Computed values

crystal & space group & system & theory & remark & result \\
\hline
Zn₄Co₂Mn & R-3m, no. 166 & - & PBEsol+SOC & - & density of states N(E) averaged over approximately E_F ± 0.2 eV 0.555 states/eV per atom; maximum local spin moment 3.109 μ_B; maximum absolute local orbital moment 0.020 μ_B \\
AuYS₂ & P2/m, no. 10 & - & DFT (r2SCAN) & - & computed minimum direct band gap 1.201 eV \\
elemental ruthenium & R-3m, no. 166 & - & WC+SOC & - & density of states N(E) averaged over approximately E_F ± 0.2 eV 0.867 states/eV per atom; average electron speed at the Fermi level 5.354 10⁵ m/s \\
AlHgAsSe & R3m, no. 160 & - & DFT (PBEsol) & - & bulk modulus B 61 GPa \\
La₆Te₄SO & C2/m, no. 12 & - & DFT (r2SCAN) & - & lowest optical-branch frequency at the BZ center (negative for an imaginary mode) 49.91 cm-1 \\
SnScRbBr₆ & P312, no. 149 & - & DFT (r2SCAN) & - & formation energy -1.73 eV per atom \\
cubic spinel cadmium indium oxide & - & ε_[001] = +1%, uniaxial & vdW-DF-cx & without LO-TO splitting & ω_max(Γ) 583 cm-1 \\
InRuSr₂O₆ & Fm-3m, no. 225 & cell parameters taken from Sr₂RuAlO₆ & DFT (PBEsol) & - & magnetization M 0.30 Bohr magnetons per atom \\
Ga₂Sr₃O₆ & I4/mmm, no. 139 & - & SevenNet-0 (machine-learned potential) & - & elastic modulus C44 52.98 GPa; Poisson's ratio from the Hill-averaged bulk and shear moduli 0.302 \\
NiCo₂FeN & P4/mmm, no. 123 & - & hybrid DFT (HSE06) & - & shear sound speed (polycrystalline) 3.242 km/s; Debye temperature derived from elastic moduli 489.5 K \\
CoPt2Pd & P4/mmm & - & hybrid DFT (HSE06) & - & computed E_gap 0.00 eV \\
Zn₁₂Mn & Im-3, no. 204 & cell parameters taken from MnAl₁₂ & DFT (PBEsol) & - & mean NN distance 2.663 Å; average distance from the Zn site to its 11 nearest neighbors 2.769 Å \\
Na₂Cs₂SeTe & P4mm, no. 99 & - & DFT (PBEsol) & - & orientationally averaged refractive index in the long-wavelength limit 2.093; double refraction (n_e − n_o) -0.021 \\
NbZrB₄ & Pmma, no. 51 & 2/2 SL & TM & - & density of states N(E) averaged over approximately E_F ± 0.4 eV 0.263 states/eV per atom \\
AlV₂ & Cmcm, no. 63 & under biaxial strain of +1% in the (010) plane & AM05 & - & density of states N(E) averaged over approximately E_F ± 0.2 eV 0.936 states/eV per atom \\
ordered Sb₀.₅As₀.₅Bi₃ & R3m, no. 160 & - & PET-OMAD-S (machine-learned potential) & - & formation energy 0.02 eV per atom \\
InGaAl3As5 & Imm2 & - & PET-OMAD-S (machine-learned potential) & - & formation energy -0.35 eV per atom \\
ordered PbSe₀.₈Te₀.₂ & C2/m, no. 12 & ε_[001] = +0.75%, uniaxial & DFT (r2SCAN) & without LO-TO splitting & ω_max(Γ) 134 cm-1 \\
magnesium methanide & Fm-3m, no. 225 & - & DFT (LDA) & - & lowest optical-branch frequency at the BZ center (negative for an imaginary mode) 382.6 cm-1; mean clamped-ion dielectric constant 8.413; orientationally averaged refractive index in the long-wavelength limit 2.901; double refraction (n_e − n_o) 0.000 \\
AuK₂Cs₃Sb₂ & R-3m, no. 166 & (0001) biaxial strain, ε_∥ = +2.4%, ε_⊥ = 0 & DFT (PBEsol) & - & lowest optical-branch frequency at the BZ center (negative for an imaginary mode) 30.38 cm-1; mean clamped-ion dielectric constant 7.405; orientationally averaged refractive index in the long-wavelength limit 2.721 \\
CuAgCoBr4 & I-4 & +3% uniaxial strain along [110], other dimensions held & PBEsol+DMFT & - & computed E_gap 2.31 eV \\
Ti₃TaC₄ & Cmmm, no. 65 & - & DFT (PBEsol) & - & bulk modulus B 286 GPa \\
Ti₄Zr₄SiGe₃ & I4mm, no. 107 & - & vdW-DF-cx & doubtful: it includes the strain energy of another functional's geometry & formation energy -0.81 eV per atom \\
Al₄NPAs₂ & Amm2, no. 38 & - & DFT (r2SCAN) & - & density ρ 3.379 g/cm3; mean NN distance 2.172 Å; a-axis lattice constant 3.747 Å; unit cell dimension b 7.518 Å; unit-cell edge length c 10.56 Å; first-shell ⟨d⟩ at the Al site 2.195 Å \\